Computed values

(001)-oriented tetragonal SnPt8 surface (space group #139), d_slab = 7.9 Å / HSE12s (remark: doubtful: it includes the strain energy of another functional's geometry) / surface energy σ: 1.80 J m⁻²
monoclinic SnPSe3 (space group #14), point defect S_{Se} (site 2 of 3), substituted fraction x = 1/24 / HSE06 / energy of substitution: -0.15 eV